First-principles data

* a vacancy of W in free-standing monolayer WS2 (2H) under 4% biaxial tension: dielectric-dependent range-separated hybrid r2SCAN lowest-energy charge state for a mid-gap Fermi level 0.00 e, most positive stable charge state 0.00 e, lowest stable charge state -1 e
* S-substitutional Co in freestanding ML 2H-MoS2: rev-vdW-DF2 lowest-energy charge state for a mid-gap Fermi level 0.00 e
* an adatom of Mo on free-standing monolayer 2H-WSe2: dielectric-dependent range-separated hybrid r2SCAN lowest-energy charge state for a mid-gap Fermi level 0.00 e, most positive stable charge state 1 e, lowest stable charge state 0.00 e